DFT results

Q: What does DFT-r2SCAN give for SrRu₂SiBi₂ in P2₁/m?
A: The volume is 24 Å^3/atom.

Task: estimate the DFT-r2SCAN result for Nb₅ZrC₅ in C2/m.
Answer: volumetric mass density 7.47 g/cc, formation energy with respect to competing phases 49 meV per atom, cohesive energy per atom 7.61 eV atom⁻¹ and N(EF) 0.33 per eV per atom

Q: What does r²SCAN+rVV10 give for BiInLi₂ in Fm-3m?
A: The volume is 22 Å^3/atom.

Task: estimate the r²SCAN+U result for NiYCaF₇ in P2₁.
Answer: calculated energy band gap 5.0 eV

Q: What does DFT-HSE06 give for Bi₅LaO₉ in Cm?
A: The calculated energy band gap is 2.1 eV.

Q: What does r²SCAN+U give for IrFe₂MnO₆ in P-1?
A: The formation enthalpy is -1.5 eV atom⁻¹.

Q: What does r²SCAN+U give for Li2CuVO4 in Imma?
A: The G-modulus is 51 GPa and the E is 134 GPa.

Q: What does r²SCAN+U give for Co₇K₇O₁₆ in P-4?
A: The formation enthalpy is -1.3 eV atom⁻¹.

Q: What does r²SCAN+rVV10 give for MnSc₂O₅H in P1 (remark: the magnetic order is undecided)?
A: The magnetization M is 0.0 Bohr magnetons per atom.

Task: estimate the DFT-r2SCAN result for BeSe in P63/mmc.
Answer: bulk modulus 93 GPa
Measurements on BeSe (F-43m) find a bulk modulus of 92.2 GPa.

Q: What does r²SCAN+DMFT at 600 K with a fixed double counting, paramagnetic give for BeCo₂Ti in Fm-3m (double counting: fixed, bands: r2scan, kelvin: 600)?
A: The DMFT bandgap Eg in the PM phase is 0.0 eV.

Task: estimate the r²SCAN+U+rVV10 result for TiNi₂BiO₆ in Pnma.
Answer: formation enthalpy -1.8 eV atom⁻¹

Task: estimate the DFT-r2SCAN result for W₉C in Pmmn.
Answer: volumetric mass density 18.53 g/cc, formation energy with respect to competing phases 116 meV per atom, cohesive energy per atom 7.85 eV atom⁻¹ and N(EF) 0.48 per eV per atom

Task: estimate the DFT-r2SCAN result for Mo₄Nb₃Ba₆O₂₁ in R-3.
Answer: formation enthalpy -2.8 eV atom⁻¹

Task: estimate the DFT-r2SCAN result for ZnAg₂Tc in P4/nmm (non-spin-polarized).
Answer: formation enthalpy 0.0 eV atom⁻¹

Task: estimate the DFT-r2SCAN result for TiZr₂N₄ in Pnma.
Answer: volumetric mass density 5.04 g/cc and cohesive energy per atom 6.77 eV atom⁻¹